Calculated properties

## a-InGaZnO₄ obtained at a quenching rate of 3 K ps⁻¹, In atom (with a share of the trapped electrons; neighbours O at 2.16, 2.26 and 2.43 Å; nearest metal Zn at 2.92 Å; 3.52 Å from the defect) at interstitial H (charge -1; as a hydroxyl; nearest metals Ga at 2.4 Å, In at 2.7 Å, Ga at 2.7 Å, In at 2.9 Å and Ga at 3.2 Å)
r2SCAN meta-GGA results
remark: such values missed their lab check, which had only other elements; a learned potential made the glass; it may ionize in a larger cell; metals trap two of the electrons, and in HSE06 such forms are almost never as stable as charge +1
¹¹⁵In NQCC (C_Q): -289 MHz
asymmetry parameter η of the electric field gradient tensor: 0.52